{"compound": "Ti(OH)3⁻ + OH channel of dissociative attachment to Ti(OH)4 in the gas phase", "method": "B2GP-PLYP-D3(BJ)//ωB97X-D3(BJ)", "remark": "not checked against measurements", "0 K thermochemical threshold energy [eV]": 4.34}
{"compound": "gas-phase dissociative ionization e⁻ + Hf(CH2SiMe3)Cl3 → Hf(CH2SiMe3)Cl2⁺ (rearranged) + Cl + 2 e⁻", "method": "PBE0-D3(BJ)//ωB97X-D3(BJ)", "remark": "not checked against measurements", "0 K thermochemical threshold energy [eV]": 11.02}